DFT results

With MACE-MPA-0 (machine-learned potential), we obtain for Zr5Li (P4/mmm) (remark: without LO-TO splitting) an ω$_{max}$(Γ) of 292 cm-1.
With PBEsol, we obtain for FrAu$_2$CuS$_2$ (C2/m, monoclinic) an average electron effective mass of 0.32 mₑ.